Computed values

## SrCa₂Te₃ [P3̄m1], selenium on the tellurium site (Se_Te) (next to 3 Ca and 3 Sr), 1 in 12
DFT-HSE06 results
calculated widest gap near the Fermi level: 2.385 eV
calculated gap between filled and empty levels: 2.385 eV

## Mg₂AgInS₄ [I4̄2m], bismuth on the sulfur site (Bi_S), 25% Bi
DFT-r2SCAN results
calculated widest gap near the Fermi level: 0.345 eV
calculated gap between filled and empty levels: 0.000 eV

## CuAlTe2 [I-42d]
DSH results
calculated widest gap near the Fermi level: 2.617 eV
calculated gap between filled and empty levels: 2.617 eV
measured: band gap 2.06 eV (chalcopyrite, 300 K)

## CaBi2SnO6 [R3]
DFT-HSE06 results
calculated widest gap near the Fermi level: 4.229 eV
calculated gap between filled and empty levels: 4.229 eV

## RaCuB₂O₅ [C2]
DFT-HSE06 results
remark: doubtful
calculated widest gap near the Fermi level: 3.840 eV

## ScSeS [P1̄], neutral selenium monovacancy (V_Se), 36-atom cell
PBEsol0 results
calculated widest gap near the Fermi level: 2.345 eV
calculated gap between filled and empty levels: 2.345 eV

## MgCdO₂ [I4̄2d], neutral oxygen monovacancy (V_O), 32-atom cell
DD-r2SCANH results
calculated widest gap near the Fermi level: 2.626 eV
calculated gap between filled and empty levels: 2.626 eV

## KCN₆O₂ [P1̄]
r2SCAN0 results
calculated widest gap near the Fermi level: 5.380 eV
calculated gap between filled and empty levels: 5.380 eV